- splitting of surface-bound Ta(NH$_3$)I$_4$ into surface-bound TaI$_4$ and NH$_3$ on the nitrogen-terminated (10$\bar{1}$1) face of the epsilon phase of TaN: rev-vdW-DF2 breaking Ta-N bond distance at the TS 3.25 Å, magnitude of the imaginary vibrational wavenumber at the saddle point, slab kept rigid 147 1/cm, Bader charge on the adsorbate in the transition state (net) -0.37 e, ZPE correction to the forward barrier -0.07 eV